{"compound": "Sr2CaWO6", "space_group": "P21/c", "method": "GGA-PBEsol", "shortest distance from W to another atom [Å]": 1.931}